r2SCAN+rVV10 predicts that the polar Pca2₁ phase of Hf0.5Zr0.5O2 with 12.5 cat.% In and 12.5 cat.% Ta (stress-free, one quasi-random Hf12Zr12In4Ta4O64 cell, uniform polarization reversal with the polar and spacer layers swapping roles) (remark: this method missed its lab check; real films switch at far lower fields) has an ideal coercive field from the steepest point of the switching energy profile, forward of 11.0 MV/cm and an intrinsic coercive field for backward switching, from the steepest slope of the energy path of 11.6 MV/cm. PBEsol + Boltzmann transport with a constant mean free path predicts that Na3Pt4Ge4 [I-43m] (r2SCAN structure) (remark: the same calculation in r2SCAN missed its lab check) has a Hall carrier density at 295 K from the absolute value of the average Hall coefficient of 3.25 ×10²² cm⁻³ and a Hall mobility at 295 K normalized to a 1 nm mean free path of 0.775 cm² V⁻¹ s⁻¹. r2SCAN-D4/SMD//B3LYP-D4 with no outer waters predicts that the aqueous conversion of [ZnI(H2O)5]⁺ (octahedral, singlet) to [ZnI(H2O)3]⁺ (tetrahedral, singlet) (balanced by liquid water) (remark: not checked against measurements) has a standard free energy change ΔG° at 25 °C of 5.6 kJ/mol. DFT-r2SCAN predicts that nitrogen impurity at the CSL Σ3 (111)[1-10] symmetric tilt boundary in face-centred cubic iridium (most stable interstitial site, one solute atom per 0.77 nm²) (remark: this method missed its lab check) has an E_seg vs. interstitial solute in bulk Ir (E_seg < 0: segregation favored) of -0.08 eV. ωB97X-D3(BJ) gives gaseous Se(SMe)2⁺ (doublet, cation of: bis(methanethiolato)selenium) a Hirshfeld charge on Se of 0.35 e, a Hirshfeld charge on each methanethiolato ligand of 0.33 e, a net Hirshfeld spin population at the Se site of 0.48 and a Hirshfeld spin population on each methanethiolato ligand of 0.26. DFT-r2SCAN predicts that bcc Mo symmetric tilt Σ9 (114)/[1-10] GB with Pt solute (one solute atom per 0.84 nm²) (remark: only its sign was checked against measurements) has a change in ideal work of separation per segregant atom, Rice-Wang thermodynamic model, segregant at its most favourable site on either fracture surface (negative if embrittling) of -0.36 eV and a W_sep(segregated) − W_sep(clean), solute at the lowest-energy site on either fracture surface of -0.07 J m⁻². a mean-field microkinetic model on r2SCAN+rVV10//rev-vdW-DF2 (worse than guessing on published processes) predicts that thermal ALD of TiSi2 on Si-terminated C54-TiSi2(111) from Ti(N(CH3)2)2Cl2, then SiH3CH3 (doses: 10 Pa for 2 s then 100 Pa for 10 s, with 5 s purges) (remark: this model missed its lab check; growth from the precursor alone may be false; the model has no sink for the precursor's carbon, so any that stays limits growth; saturation is unsure, as dense layers rebuild the surface; no growth of TiSi2, with solid C favoured; that may be false, as this functional puts deposition too far uphill) has a net growth per cycle (GPC) of Si at 200 °C of 0.00 atoms/nm² and a net growth per cycle (GPC) of Ti at 200 °C of 0.00 atoms/nm². PBE0-D3(BJ)//ωB97X-D3(BJ) predicts that the gas-phase dissociative electron attachment e⁻ + tBuOH → (CH3)2COH⁻ + CH3 (parent molecule: tert-butanol) (remark: not checked against measurements) has a thermodynamic threshold energy at 0 K of 3.64 eV. r2SCAN with semicore states predicts that a Zn atom (bonded to 4 O at 1.93 to 1.98 Å) (the higher in coupling of 2 such) in amorphous oxide of In and Zn in the atomic ratio 1:1 (defect-free, quenched sample 3) (remark: such values missed their lab check; a learned potential made the glass) has a C_Q(⁶⁷Zn) of 30.2 MHz. DFT-r2SCAN gives an In atom (neighbours O at 2.18, 2.21, 2.24 and 2.36 Å; H at 2.04 Å; nearest metal Zn at 2.98 Å; 2.04 Å from the defect) with the most spin in its sphere at an O vacancy holding one H (charge 0; as H on metal; the missing O was bonded to 1 In and 2 Zn; nearest metals Zn at 1.8 Å, Zn at 2.0 Å, In at 2.1 Å, In at 3.2 Å and Zn at 3.3 Å) in amorphous In-Zn oxide (In:Zn = 1:2) (remark: a learned potential made the glass; it may ionize in a larger cell; this form is never the stable one in HSE06) a N_s↑ − N_s↓ in the atom's PAW sphere of 0.074 electrons, an on-site p spin magnetisation within the PAW radius of 0.038 electrons and a d spin density integrated over the atom's PAW sphere of 0.007 electrons. dielectric-dependent range-separated hybrid r2SCAN predicts that In-for-Bi substitution in a freestanding monolayer of BiOCl (remark: no stable state was found at the charge between them; such values missed their lab check) has a trap level E_t − E_v (0/2+) of 0.75 eV, a trap depth E_c − E_t (0/2+) of 4.18 eV and an ε(+2/0) − E_vac of -8.05 eV. PBEsol on HSE06 geometries predicts that a vacancy on the In sublattice (V_In) in c-indium oxide (charge +1, spin 1, on the In site with 6 O at a mean 2.19 Å, about C1 symmetry, nucleus: In with 6 O at 2.11 to 2.23 Å, 2.18 Å from the atom with the most spin) (remark: a lower, rearranged state exists; the state is in doubt; the isotropic part lacks core polarization) has an isotropic hyperfine coupling constant a_iso for ¹¹⁵In of -49.5 MHz and a b(¹¹⁵In) (A∥ = a + 2b) of -0.77 MHz.